DFT results

* GaAl2P3 (space group P3m1), on the lattice of InAl2P3: DFT (LDA) (remark: without LO-TO splitting) highest-frequency Γ mode without LO–TO splitting 408 1/cm